In5 supported on trimethylsilylated α-cristobalite SiO2(101) with OSiMe3 and OH surface densities of 2.4 and 2.4 nm⁻², respectively, minimum-energy configuration found, non-reacted with the surface
functional: rev-vdW-DF2
remark: the same calculation in r2SCAN+rVV10 missed its lab check; may include a change of the surface itself; an atom lies within the surface; rests on an intact structure that is metastable against reacting with the surface; a cluster changed between flat and heaped in this method; the flat form may be barely stable, or a saddle
E_b/n relative to isolated gas-phase atoms (positive = bound): 1.46 eV
reaction energy for dissociation into adsorbed fragments of 3 and 2 atoms: 2.06 eV

a 2-atom Mn cluster on Si(111), with one H on each top Si atom, lowest form found, including any reaction with the surface
functional: rev-vdW-DF2
remark: the same calculation in r2SCAN+rVV10 missed its lab check; it reacts with the surface, and a lower structure may well be missing; its magnetic state differs between methods
E_b/n relative to isolated gas-phase atoms (positive = bound): 1.71 eV